Calculated properties

With HSE06, we obtain for Cd3Al3Sb3SO2 (Cm) an E_form of -0.7 eV per atom.